Task: estimate the transition-state theory on optB88-vdW//r²SCAN+rVV10 result for the reaction MoCl5 → MoCl4* + Cl* at a full inhibitor layer of isopropanol (bound by iPrOH → C3H7O* + ½ H2; 4.0 per nm²), less one molecule per cell, on clean tungsten (110) surface (lateral cell area 1.48 nm², under 10 Pa of gas) (remark: not checked against measurements; from a constrained structure, not a true saddle; the inhibitors move aside, over an unknown barrier; with estimated vibrations).
Answer: lg of the reactive collision probability at the surface at 400 °C 0.0

Q: What does transition-state theory on optB88-vdW//r²SCAN+rVV10 give for the reaction [C5H14NSi]* + TaCl5 → Cl* + [C5H14NSi]TaCl4* at a full inhibitor layer of (dimethylamino)trimethylsilane (bound by SiMe3(NMe2) → SiC5H14N* + ½ H2; 2.0 per nm²) on clean molybdenum (110) surface (lateral cell area 1.54 nm², under 10 Pa of gas) (remark: not checked against measurements; an upper limit; with estimated vibrations)?
A: The lg of the reactive collision probability at the surface at 400 °C is -0.1.

Q: What does transition-state theory on optB88-vdW//r²SCAN+rVV10 give for the reaction [C2H5O]* + Hf(OtBu)4 → OtBu* + [C2H5O]Hf(OtBu)3 (Hf(OtBu)4 = tetrakis(tert-butoxo)hafnium) at a full inhibitor layer of ethanol (bound by EtOH + OH* → C2H5O* + H2O; 5.9 per nm²) on amorphous HfO2 with 6.7 OH per nm² (1.19 nm² cell, gas at 10 Pa) (remark: not checked against measurements; from a constrained structure, not a true saddle; one patch of a glass that a learned potential made; the constraint may raise the top; with estimated vibrations)?
A: The lg of the reactive collision probability at the surface at 250 °C is -27.2.

Q: What does transition-state theory with Eckart tunneling on ωB97M-V//ωB97X-D3(BJ) give for the gas-phase abstraction reaction of BCl3 with SiH3 to give BCl2 and SiH3Cl?
A: The decadic logarithm of the fraction of reactive collisions in the infinite-pressure limit at 100 °C is -11.2, the decadic logarithm of the fraction of reactive collisions in the infinite-pressure limit at 200 °C is -9.7, the decadic logarithm of the fraction of reactive collisions in the infinite-pressure limit at 300 °C is -8.7 and the decadic logarithm of the fraction of reactive collisions in the infinite-pressure limit at 400 °C is -7.9.